Calculated properties

Q: What does r²SCAN+rVV10 give for a-HfSiZrOx (Hf:Si:Zr = 81:10:9) (remark: a learned potential made the glass)?
A: The harmonic vibrational heat capacity per unit mass at 100 K is 0.122 J g⁻¹ K⁻¹, the harmonic vibrational heat capacity per unit mass at 150 K is 0.183 J g⁻¹ K⁻¹, the harmonic vibrational heat capacity per unit mass at 200 K is 0.231 J g⁻¹ K⁻¹, the harmonic vibrational heat capacity per unit mass at 250 K is 0.268 J g⁻¹ K⁻¹, the harmonic vibrational heat capacity per unit mass at 300 K is 0.295 J g⁻¹ K⁻¹ and the harmonic vibrational heat capacity per unit mass at 400 K is 0.331 J g⁻¹ K⁻¹.